Computed values

Task: estimate the TASK result for zinc molybdenum fluoride (ZnMoF6) (I4/mmm).
Answer: net magnetic moment 0.25 μB/atom

Q: What does HSE06 give for Zn2Mg4S3Te3 (P3m1)?
A: The computed smallest direct gap is 2.257 eV and the hole mass (harmonic mean over directions) is 0.350 m_e.

Q: What does HSE06 give for In5ScB2N8 (P3m1)?
A: The density is 5.950 g/cm³, the mean distance to the nearest neighbour is 1.927 Å, the lattice constant a is 3.373 Å, the lattice constant c is 21.32 Å and the mean distance from the In site to its 4 nearest neighbours is 2.116 Å.

Q: What does HSE06 give for the Nb-Fe-Pd compound NbFe2Pd8 (C2/m) (remark: doubtful: it includes the strain energy of another functional's geometry)?
A: The formation energy is -0.40 eV/atom.

Q: What does r2SCAN+SOC give for Nb3ZrBi2P2 (P3m1)?
A: The volume is 20.2 Å³/atom.

Q: What does r2SCAN give for the Ni-Au-Sn compound NiAu2Sn4 (C2/m)?
A: The volume is 21.9 Å³/atom.

Task: estimate the r2SCAN+D3(BJ) result for tantalum tin sulfide (TaSn3S8) (P-3m1) (-1.5% biaxial strain in the (0001) plane).
Answer: strain normal to the (0001) plane 0.904 %

Task: estimate the r2SCAN result for HgMgSi2As4 (Ama2) (remark: doubtful: it includes the strain energy of another functional's geometry).
Answer: energy relative to the I-4 order 90.12 meV/atom

Task: estimate the MACE-MPA-0 (machine-learned potential) result for the W-Pd compound WPd8 (I4/mmm) (on the lattice of WRu8).
Answer: shear modulus (Hill average) 93.15 GPa, Young's modulus (Hill average) 251.1 GPa, elastic constant C11 426.0 GPa, elastic constant C12 154.4 GPa, elastic constant C13 243.5 GPa and elastic constant C33 343.3 GPa

Q: What does LDA give for barium nickel indium oxide (BaNi4InO7) (F-43m) (spins parallel)?
A: The largest spin moment on one atom is 0.897 μB.

Task: estimate the LDA result for tantalum tungsten tin sulfide (TaWSn2S8) (P3m1).
Answer: computed band gap 0.00 eV

Task: estimate the r2SCAN result for Mo10Si6C (P-31m).
Answer: formation energy -0.34 eV/atom

Task: estimate the PBEsol result for cobalt zinc silicide (Co4ZnSi3) (R3) (-0.8% biaxial strain in the (0001) plane).
Answer: volume 10.8 Å³/atom

Task: estimate the LDA result for ordered Sn0.5Si0.5As (I-42d).
Answer: volume 22.6 Å³/atom

Q: What does PBEsol give for ZrRhAl5 (P4/mmm) (-1.6% biaxial strain in the (100) plane)?
A: The computed band gap is 0.00 eV.

Task: estimate the GFN1-xTB (tight binding) result for ordered AlP0.2As0.8 (R-3m) (+2.4% uniaxial strain along [0001]).
Answer: energy relative to the unstrained cell 1.930 meV/atom and uniaxial stress, positive in tension 1.385 GPa

Task: estimate the HSE06 result for yttrium rhenium platinum silicide (Y2RePt3Si4) (P-4m2).
Answer: formation energy -1.11 eV/atom

Q: What does PBEsol give for the Fe-Co-Pt-Ni compound FeCoPt2Ni2 (P-6m2) (at 2 GPa)?
A: The density of states within about 0.2 eV of the Fermi level is 0.846 states/eV per atom, the spin polarisation near the Fermi level is -64.99 % and the largest spin moment on one atom is 2.864 μB.

Q: What does r2SCAN give for yttrium oxide (Y3O) (R-3c)?
A: The volume is 23.3 Å³/atom.

Q: What does SevenNet-l3i5 (machine-learned potential) give for hafnium manganese cadmium carbide (Hf2MnCdC) (P4/mmm)?
A: The formation energy is -0.23 eV/atom.

Task: estimate the r2SCAN result for Ti2Mo5Co (Pmmm).
Answer: density of states within about 0.2 eV of the Fermi level 0.698 states/eV per atom, spin polarisation near the Fermi level 16.50 % and largest spin moment on one atom 1.534 μB

Task: estimate the r2SCAN result for GaCdSbS (R3m) (-1.5% biaxial strain in the (11-20) plane).
Answer: lattice constant a 4.225 Å, lattice constant c 20.44 Å, density 5.228 g/cm³, mean distance to the nearest neighbour 2.458 Å, shortest distance from Sb to its first shell of neighbours 2.594 Å and longest distance from Sb to its first shell of neighbours 2.763 Å

Task: estimate the r2SCAN+SOC result for IrCuAl2 (Cmme) (at 3 GPa).
Answer: density of states within about 0.2 eV of the Fermi level 0.075 states/eV per atom

Q: What does vdW-DF-cx give for OsKOBr4 (C2/m) (-2.4% uniaxial strain along [001])?
A: The density of states within about 0.2 eV of the Fermi level is 0.896 states/eV per atom.